tetragonal CeNi2Ge2 [I4/mmm, no. 139]; r²SCAN; Ce 5d electron count per atom (filled states) 2.4; barycentre of the filled part of the Ce 5d band referenced to the Fermi energy -2.70 eV; Ce 4f electron count per atom (filled states) 1.1; barycentre of the filled part of the Ce 4f band referenced to the Fermi energy -0.52 eV; Ni 3d electron count per atom (filled states) 8.9; barycentre of the filled part of the Ni 3d band referenced to the Fermi energy -1.96 eV
tetragonal ZrFeSi [P4/nmm, no. 129]; r²SCAN; Zr 4d electron count per atom (filled states) 3.2; barycentre of the filled part of the Zr 4d band referenced to the Fermi energy -2.10 eV; Fe 3d electron count per atom (filled states) 6.8; barycentre of the filled part of the Fe 3d band referenced to the Fermi energy -2.73 eV; Si 3p electron count per atom (filled states) 3.2; barycentre of the filled part of the Si 3p band referenced to the Fermi energy -3.23 eV